DFT results

Cs₄CoNiP₄ (No. 12) by r2SCAN+rVV10 => ΔHf -0.54 eV atom⁻¹
Fe3Co3Si2 (P42/mcm) by r2SCAN+rVV10 => ΔHf -0.40 eV atom⁻¹
K₄PdSe₄ (No. 40) by r2SCAN+rVV10 => ΔHf -0.97 eV atom⁻¹
Rb₃Pd₄F₁₂ (No. 123) by GGA-PBEsol => ΔHf -1.72 eV atom⁻¹
FeCr(BO3)2 (R-3) by r2SCAN+U => ΔHf -2.37 eV atom⁻¹
Mn₄Ir₇Ge₆ (No. 229) by r²SCAN => ΔHf -0.36 eV atom⁻¹
lanthanum cobalt manganite (No. 12) by r²SCAN => ΔHf -2.83 eV atom⁻¹
ScZrB4 (P6/mmm) by r²SCAN => ΔHf -0.98 eV atom⁻¹
PbNi₂F₆ (No. 225) by r2SCAN+U => ΔHf -2.34 eV atom⁻¹
K₃Cu₄F₁₃ (No. 139) by r²SCAN => ΔHf -2.11 eV atom⁻¹
MnTiBr₅ (No. 13) by r2SCAN+U+rVV10 => ΔHf -1.35 eV atom⁻¹
Ta₃NiSe (No. 129) by r2SCAN+rVV10 => ΔHf -0.21 eV atom⁻¹